Computed values

reaction Mo(CH3NCH2)(N(CH3)2)3* → Mo(N(CH3)2)3* + CH3NCH2* on Mo(321) by harmonic transition-state theory on rev-vdW-DF2 (remark: this method missed its lab check on barriers) -> log10 of the forward rate coefficient in s⁻¹ at 200 °C 9.8, log10 of the forward rate coefficient in s⁻¹ at 300 °C 10.2, log10 of the forward rate coefficient in s⁻¹ at 400 °C 10.4, log10 of the backward rate constant in site⁻¹ s⁻¹ at 300 °C and unit coverages -5.9
elementary step NH2N* + * → NH2* + N* on Ru(10-11) by harmonic transition-state theory on RPBE//rev-vdW-DF2 -> log10 of the forward rate coefficient in s⁻¹ at 200 °C 6.4, log10 of the forward rate coefficient in s⁻¹ at 300 °C 7.5, log10 of the forward rate coefficient in s⁻¹ at 400 °C 8.2, log10 of the backward rate constant in site⁻¹ s⁻¹ at 300 °C and unit coverages -6.8